Computed values

Within PET-OMat-S (machine-learned potential), In2B2P3As [No. 25] (biaxially strained by +0.75% in the (100) plane) is found to have an energy difference ΔE with respect to the unstrained lattice of 0.647 meV/atom and a mean in-plane stress (negative in compression) of 0.738 GPa. Within MACE-MPA-0 (machine-learned potential), ordered Na0.5Li0.5C [No. 15] (biaxially strained by +0.75% in the (001) plane) is found to have an energy difference ΔE with respect to the unstrained lattice of 0.460 meV/atom and a mean in-plane stress (negative in compression) of 0.670 GPa. ordered PbS0.8Se0.2 [No. 166] (+0.8% uniaxial deformation along [1-100]) was studied in MACE-MPA-0 (machine-learned potential), where its energy difference ΔE with respect to the unstrained lattice equals 0.275 meV/atom and its applied uniaxial stress (σ > 0 for tension) equals 0.397 GPa. Within AM05, GaAl4P5 [I-4m2] (+1% biaxial strain in the (001) plane, other dimensions held) is found to have an energy difference ΔE with respect to the unstrained lattice of 2.397 meV/atom and a mean in-plane stress (negative in compression) of 1.813 GPa. Within GGA-PBEsol, Mg3Zn2O5 [C2/m] (+1.5% uniaxial strain along [001]) is found to have an energy difference ΔE with respect to the unstrained lattice of 1.801 meV/atom and an applied uniaxial stress (σ > 0 for tension) of 4.296 GPa. SrAl4 [I4/mmm] (+1.6% biaxial strain in the (100) plane) was studied in PET-MAD-S 1.6 (machine-learned potential), where its energy difference ΔE with respect to the unstrained lattice equals 3.423 meV/atom and its mean in-plane stress (negative in compression) equals 1.565 GPa. Within SevenNet-l3i5 (machine-learned potential), CoNiSi4 [No. 12] (biaxially strained by -2.4% in the (001) plane) is found to have an energy difference ΔE with respect to the unstrained lattice of 6.763 meV/atom and a mean in-plane stress (negative in compression) of -3.442 GPa. Within GGA-PBE, TaTe4 [No. 124] (under biaxial strain of -3.6% in the (001) plane, other dimensions fixed) (remark: doubtful) is found to have an energy difference ΔE with respect to the unstrained lattice of 26.04 meV/atom. Within GGA-PBEsol, ordered HgS0.6Se0.4 [No. 160] (under biaxial strain of +2% in the (0001) plane, other dimensions fixed) is found to have an energy difference ΔE with respect to the unstrained lattice of 7.960 meV/atom and a mean in-plane stress (negative in compression) of 2.319 GPa. WMoSe3Te [No. 156] (biaxially strained by +1% in the (0001) plane) was studied in PBE+D3(BJ), where its energy difference ΔE with respect to the unstrained lattice equals 2.449 meV/atom and its mean in-plane stress (negative in compression) equals 2.019 GPa. Within AM05, wurtzite AlSb [P63mc] (+2.25% shear strain between [11-20] and [0001]) is found to have an energy difference ΔE with respect to the unstrained lattice of 1.076 meV/atom and a shear stress τ of 0.520 GPa. Within non-SCC DFTB (tight binding), orthorhombic tridymite (SiO2) [C2221] (+1% uniaxial strain along [100], other dimensions held) is found to have an energy difference ΔE with respect to the unstrained lattice of 0.265 meV/atom and an applied uniaxial stress (σ > 0 for tension) of 0.608 GPa. Re3Co5 [No. 25] (biaxially strained by -1.2% in the (010) plane) was studied in PET-OMat-S (machine-learned potential), where its energy difference ΔE with respect to the unstrained lattice equals 5.299 meV/atom and its mean in-plane stress (negative in compression) equals -5.861 GPa. ordered Al0.5In1.5O3 [No. 146] (under biaxial strain of -2.4% in the (11-20) plane, other dimensions fixed) was studied in SevenNet-l3i5 (machine-learned potential), where its energy difference ΔE with respect to the unstrained lattice equals 16.43 meV/atom and its mean in-plane stress (negative in compression) equals -9.677 GPa. Within LDA, SnMoS2Se2 [No. 187] (biaxially strained by +1% in the (0001) plane) is found to have an energy difference ΔE with respect to the unstrained lattice of 2.622 meV/atom and a mean in-plane stress (negative in compression) of 2.129 GPa. In2Ga3P3As2 [Cm] (-0.75% biaxial strain in the (100) plane) was studied in GGA-PBE, where its energy difference ΔE with respect to the unstrained lattice equals 1.205 meV/atom and its mean in-plane stress (negative in compression) equals -1.001 GPa.